Simulation summary

r2SCAN molecular dynamics gives one impact of a neutral 8 eV He atom on clean W(100) (incident along the normal, on a line that passes 1.16 Å from W at the top and 1.63 Å from W at the top, slab at 0 K, depths below the host's highest atom, negative above it) (remark: one trajectory, not a mean) an instantaneous slab kinetic energy (t = 0.7 fs) of 0.00 eV, an instantaneous slab kinetic energy (t = 4 fs) of 0.00 eV, an instantaneous slab kinetic energy (t = 7.4 fs) of 0.00 eV, an instantaneous slab kinetic energy (t = 10.9 fs) of 0.00 eV, an instantaneous slab kinetic energy (t = 15.9 fs) of 0.07 eV and an instantaneous slab kinetic energy (t = 21.1 fs) of 0.39 eV. hybrid DFT (HSE06) gives C on O's site in alpha-Al2O3 (space group R-3c) (charge +3, spin 1/2, about C1 symmetry, nucleus: O with 4 Al at 1.85 to 1.97 Å, 2.52 Å from the atom with the most spin) a local p-channel spin population (PAW-sphere projection) of 0.035 electrons. harmonic transition-state theory on RPBE//rev-vdW-DF2 gives the surface reaction SiF₃I* → SiF₃* + I* on the Si-terminated MnP-type RhSi(011) surface (axes b < a < c) (remark: the reactant is unbound in this method, so this means little) a log10(k_f/s⁻¹) at 200 °C of 3.9, a log10(k_f/s⁻¹) at 300 °C of 5.4 and a log10(k_f/s⁻¹) at 400 °C of 6.4. LAK on r2SCAN geometries gives an H atom (neighbours Zn at 1.68 Å (which has 3 O), Ga at 1.95 Å (4 O); nearest O at 2.62 and 2.69 Å) at interstitial H (charge 0; as H on metal; nearest metals Zn at 1.7 Å, Ga at 2.0 Å, Zn at 3.3 Å, Zn at 3.7 Å and In at 3.7 Å) in InGaZnO₄ (amorphous, low density, 4.75 g/cm³) (remark: a learned potential made the glass; the structure isn't a minimum in HSE06; this form is never the stable one in HSE06) an isotropic part of the ¹H hyperfine tensor of 489 MHz, a ¹H hyperfine coupling tensor principal component (smallest in magnitude) of 486 MHz, a middle eigenvalue of the ¹H hyperfine matrix (ordered by magnitude) of 488 MHz and a ¹H HFCC (largest-magnitude principal component) of 492 MHz. hybrid DFT (HSE06) predicts that a Fe interstitial (Feᵢ) in monoclinic hafnium dioxide (space group #14) (charge +2, spin 2, about Ci symmetry, nucleus: Hf with 7 O at 2.03 to 2.24 Å, 3.79 Å from the atom with the most spin, mean of 2 alike) has an integrated spin magnetization in the atom's Voronoi volume of 0.004 electrons and a N_d↑ − N_d↓ in the atom's PAW sphere of 0.004 electrons. r2SCAN molecular dynamics predicts that the recoil ejection of O from the surface of bare rutile SnO2(110) (kick along the outward normal to the O atom, which has 2 O-Sn bonds to the surface and is outermost, 1.29 nm² cell at 0 K) (remark: not checked against measurements) has a residual outward E_k of escaped O (est., E_recoil = 6.169 eV) of 0.26 eV and a residual outward E_k of escaped O (est., E_recoil = 8.035 eV) of 2.21 eV. ωB97M-V/SMD//B3LYP-D4 predicts that Ga-O bond breaking by acid hydrolysis (H₃O⁺, aqueous) in the Ga(OH)F(H₂O)-OGa(OH)₂(H₂O) cluster model of Ga₂O₃ (3 further explicit waters, etchant at 1 mol/L, hydrolysis) (remark: this method missed its lab check; includes the metal's uptake of water; the metal may hold too few waters; forms with a further bridge, which can be much lower, were left out) has a Gibbs free energy of the reactant complex relative to the separated reactants at 25 °C of -9.1 kJ mol⁻¹, a free energy change from the separate reactants to the Ga-O bond-breaking transition state at 25 °C of 27.3 kJ mol⁻¹ and a G(product complex) − G(separated reactants) at 25 °C of -0.2 kJ mol⁻¹. HISS predicts that a substitutional nitrogen impurity (N_O) in amorphous In-Ga-Zn-O of composition In:Ga:Zn = 1:2:1 (at an O site originally bonded to Ga at 1.95 Å, Ga at 1.98 Å, Zn at 2.03 Å, In at 2.16 Å, Fermi level at the conduction band minimum, against ½N2 and ½O2) (remark: a learned potential made the glass; not checked against measurements, and a related check on crystals missed; a single hole may be bound too weakly; one site in one model) has a formation energy in charge state 0 of 5.03 eV.